Simulation summary

Crystal; System; Method; Remark; Result
Mo(CO)(NO)(ads) → Mo(CO)(ads) + NO(ads) on Mo(321); -; RPBE//rev-vdW-DF2; -; activation energy from the adsorbed reactant 0.73 eV
the reaction CNH2* → CNH* + H* on Ru(10-15); -; rev-vdW-DF2; this method missed its lab check; activation energy from the adsorbed reactant 0.82 eV
surface reaction CH3I(ads) → CH3(ads) + I(ads) on C49-TiSi2(021) with Si termination (lattice parameters a < c < b); -; optB88-vdW//rev-vdW-DF2; the same calculation in rev-vdW-DF2 missed its lab check; "activation energy from the adsorbed reactant 0.56 eV; TS energy vs. gas-phase reactant 0.00 eV"
loss of one H atom from adsorbed CH2NH2 to the Al/Co-terminated CoAl(110) surface, leaving CHNH2* and H*; -; optB88-vdW//rev-vdW-DF2; the same calculation in rev-vdW-DF2 missed its lab check; activation energy from the adsorbed reactant 0.24 eV
the reaction CHNH* → CH* + NH* on Si-terminated PtSi(011) (axes b < a < c); -; optB88-vdW//rev-vdW-DF2; the same calculation in rev-vdW-DF2 missed its lab check; activation energy from the adsorbed reactant 1.99 eV
dissociation IrO(Me-amd)* → IrO* + Me-amd* on the Ir(111) surface; Me-amd: N,N'-dimethylacetamidinate; rev-vdW-DF2; this method missed its lab check; activation energy from the adsorbed reactant 0.13 eV
loss of one Cl atom from adsorbed Al(CH2CHCH2)Cl2 to the Al/Ni-terminated NiAl(110) surface, leaving Al(CH2CHCH2)Cl* and Cl*; -; r²SCAN+rVV10//rev-vdW-DF2; the same calculation in rev-vdW-DF2 missed its lab check; "activation energy from the adsorbed reactant 0.38 eV; TS energy vs. gas-phase reactant -1.70 eV"
the reaction CH3NCH* → CH3NC* + H* on Ni-terminated δ-Ni2Si(100) (axes b < a < c); -; rev-vdW-DF2; this method missed its lab check; activation energy from the adsorbed reactant 1.00 eV
the reaction CH2CH* → CH2* + CH* on Rh(111); -; RPBE//rev-vdW-DF2; -; activation energy from the adsorbed reactant 0.94 eV
SiI3N(CH3)2* → N(CH3)2* + SiI3* on Si-terminated TaSi2(10-12); -; r²SCAN+rVV10//rev-vdW-DF2; "the same calculation in rev-vdW-DF2 missed its lab check; only an estimate, as no saddle converged; further bonds break past the saddle"; "activation energy from the adsorbed reactant 0.14 eV; TS energy vs. gas-phase reactant -0.80 eV"
the reaction CH3CH2CH2C* → CH3CH2CHC* + H* on Si-terminated TiSi(210) (axes b < c < a); -; r²SCAN+rVV10//rev-vdW-DF2; the same calculation in rev-vdW-DF2 missed its lab check; activation energy from the adsorbed reactant 0.66 eV
SiHN(C(CH3)(NCH(CH3)2))(CH(CH3)2)* → iPr-amd* + SiH* on the Si-terminated CoSi2(111) surface; iPr-amd: N,N'-diisopropylacetamidinate; r²SCAN+rVV10//rev-vdW-DF2; the same calculation in rev-vdW-DF2 missed its lab check; activation energy from the adsorbed reactant 1.11 eV
reaction Rh(acac)3* → Rh(acac)2* + acac* on Al/Rh-terminated RhAl(110); acac: acetylacetonate; r²SCAN+rVV10//rev-vdW-DF2; "the same calculation in rev-vdW-DF2 missed its lab check; DFT didn't follow the whole path"; "activation energy from the adsorbed reactant 0.51 eV; TS energy vs. gas-phase reactant -0.87 eV"
elementary step *SiH2OC(CH3)(CHC(CH3)(O)) → *acac + *SiH2 over RuSi(110) (CsCl-type, Ru/Si-terminated); acac: acetylacetonate; r²SCAN+rVV10//rev-vdW-DF2; the same calculation in rev-vdW-DF2 missed its lab check; activation energy from the adsorbed reactant 1.13 eV
bond scission of adsorbed SiHCH3 that gives SiCH3* and H* on cobalt (0001); -; rev-vdW-DF2; this method missed its lab check; activation energy from the adsorbed reactant 0.00 eV
bond scission of adsorbed CCHCHCHCHO that gives CCHCHCHCO* and H* on nickel (111); -; RPBE//rev-vdW-DF2; -; activation energy from the adsorbed reactant 0.63 eV
splitting of molecularly adsorbed P2 into 2 P adatoms on the Si-terminated (112) facet of tetragonal-phase WSi2; -; RPBE//rev-vdW-DF2; the surface itself rearranges; activation energy from the adsorbed reactant 0.38 eV
conversion of Al(N(CH3)2)Br2(ad) to Al(N(CH3)2)Br(ad) + Br(ad) on the mixed Al/Sc termination of Al3Sc(111); -; optB88-vdW//rev-vdW-DF2; the same calculation in rev-vdW-DF2 missed its lab check; "activation energy from the adsorbed reactant 0.08 eV; TS energy vs. gas-phase reactant -2.07 eV"